[PBEsol ΔSCF on r2SCAN geometries] monoclinic hafnium(IV) oxide, defect pair of a niobium substitutional on hafnium and an oxygen vacancy defect, charge +1, on the O site with 4 Hf at 2.14 to 2.25 Å, atom: Nb with 6 O at 1.93 to 2.25 Å, part of the defect (remark: such values missed their lab check, which had only other elements): Nb 3d core-level shift with respect to Nb_Hf in the +1 charge state = -1.32 eV